First-principles data

formula; symmetry; case; method; remark; total reaction energy per atom removed [eV]
fluorinated monoclinic ZrO₂(1̄11) surface at a F coverage of 18.0 nm⁻²; -; "reaction Zr* + 4 F* + CH3CN(g) → Zr vacancy + ZrF4(CH3CN)(g) at a top Zr atom (originally bonded to 6 F; already out on the surface, 6.4 Å from its lattice site), in a rebuilt form of the surface, 1.33 nm² cell"; HSE06-D3(BJ)//r²SCAN+rVV10; "not checked against measurements; the surface has many rebuilt forms, and lower ones may exist; the surface is metastable, as it has a lower form"; 1.71
bulk crystalline YF₃; Pnma; etch reaction YF3(s) + 2 HCOOH(g) → YF(HCOO)2(g) + 2 HF(g); ωB97M-V//r²SCAN+rVV10; only r2SCAN+rVV10 has a lab check's verdict; 4.19
sixfold-coordinated site on the α-AlF₃ (011̄2) surface; -; reaction Al* + 3 F* + 3 SiI4(g) → Al vacancy + AlI3(g) + 3 SiFI3(g) at a top Al atom (originally bonded to 6 F), 1.92 nm² cell; HSE06-D3(BJ)//r²SCAN+rVV10; r2SCAN+rVV10 missed its lab check on which materials etch; 4.74
CdF₂ surface with (111) orientation; -; reaction Cd* + 2 F* + 2 Si(CH3)3(OCH3)(g) → Cd vacancy + Cd(OCH3)2(g) + 2 SiF(CH3)3(g) at a top Cd atom (originally bonded to 7 F), 1.50 nm² cell; r²SCAN+rVV10; this method missed its lab check on which materials etch; 4.52
six-coordinated surface site of ScF₃(100); -; reaction Sc* + 3 F* + pyridine(g) → Sc vacancy + ScF3(py)(g) (py = pyridine) at a top Sc atom (originally bonded to 6 F), 1.62 nm² cell; HSE06-D3(BJ)//r²SCAN+rVV10; "not checked against measurements; includes a rearrangement of the surface; the vacancy's form may be peculiar to r2SCAN+rVV10"; 3.49
amorphous-state HfF₄; -; reaction Hf* + 4 F* + 4 Ga(NMe2)3(g) → Hf vacancy + Hf(NMe2)4(g) + 4 GaF(NMe2)2(g) at a top Hf atom (originally bonded to 6 F), 1.39 nm² cell; r²SCAN+rVV10; "this method missed its lab check on which materials etch; one site of one small amorphous model"; 4.83
SnF4(001); -; reaction Sn* + 4 F* + 2 CO(g) → Sn vacancy + SnF4(CO)2(g) at a top Sn atom (originally bonded to 6 F), 1.65 nm² cell; ωB97M-V//r²SCAN+rVV10; not checked against measurements; 3.83
HfF₄(100) with one added HfF₄ unit; -; reaction Hf* + 4 F* + 3 SiH4(g) → HfH3F(g) + 3 SiH3F(g) at the added Hf atom (originally bonded to 6 F), 1.52 nm² cell; r²SCAN+rVV10; this method missed its lab check on which materials etch; 5.64